DFT (PBE) run on SrZrPt4 (F-43m), under biaxial strain of +1.5% in the (110) plane finished: electronic density of states near the Fermi level (within about 0.2 eV) = 0.484 states/eV per atom
DFT (LDA) run on Ge4SSe2Te (Pm), +0.5% uniaxial deformation along [010] (remark: doubtful) finished: average electron effective mass = 0.21 mₑ
DFT (LDA) run on HfOSe (F-43m) finished: calculated band gap = 0.89 eV
DFT (LDA) run on FeNbO4 (Cmmm), spins alternating (010) planes finished: total magnetic moment per atom = 0.00 μ_B/atom
DFT (PBEsol) run on TiNbGe2 (Cmmm) finished: electronic density of states near the Fermi level (within about 0.2 eV) = 0.536 states/eV per atom, average Fermi velocity = 4.188 10⁵ m/s
DFT (PBEsol) run on InAl4GaN6 (P3m1) finished: calculated direct band gap = 1.595 eV
vdW-DF-cx run on WTi3Si2Ge2 (Pm) (remark: doubtful: it includes the strain energy of another functional's geometry) finished: E_form = -0.38 eV atom⁻¹
DFT (PBEsol) run on LiFe2AgO6 (R32) finished: mean atomic volume = 9.3 A^3/atom